Computed values

formula; symmetry; system; theory; result
GaSeTeTl; R3m, #160; free-standing 2D crystal, 1 ML; SCAN; calculated Eg 1.5 eV
CdLa₂Si; Amm2, #38; -; DFT (PBE); atomic volume 29 Å³ per atom